Simulation summary

Calculations on Lu2VReB8 (Pmc21) (temperature: 300) with Boltzmann equation in PET-MAD, on a structure that the potential relaxed and DFT didn't yield a ratio of coherences' conductivity κ$_{C}$ to total lattice thermal conductivity at 300 K (Boltzmann equation, machine-learned force field) of 1.51 %, a 4-phonon scattering normalised by total scattering for heat-transporting modes at 300 K (phonon Boltzmann equation, MLFF) of 3.8 %, a MFP below which phonons contribute 50% of κ$_{lat}$ at 300 K (ML potential, BTE) of 126.1 nm, a lattice thermal conductivity κ$_{a}$ at 300 K (Boltzmann transport, ML potential) of 18.85 W m⁻¹ K⁻¹, a lattice thermal conductivity along the b axis at 300 K from the Boltzmann transport equation with a machine-learning potential of 17.75 W m⁻¹ K⁻¹ and a lattice thermal conductivity κ$_{L}$ in the c direction at 300 K from the phonon BTE with a machine learning interatomic potential of 14.73 W m⁻¹ K⁻¹.

With r²SCAN, we obtain for RbBaSb (rubidium barium antimonide) (F$\bar{4}$3m) an elastic shear modulus of 4 GPa and a Young's modulus of elasticity of 12 GPa.

With r2SCAN+U, we obtain for LuCu$_{6}$Ta$_{7}$O$_{22}$ (lutetium copper tantalum oxide) (C2) a heat of formation of -2.6 eV atom⁻¹.

With r2SCAN+D4, from the optical spectrum, we obtain for Y$_{5}$ZrN$_{4}$F$_{4}$ (R$\bar{3}$m) a Drude plasma frequency of 3.88 eV.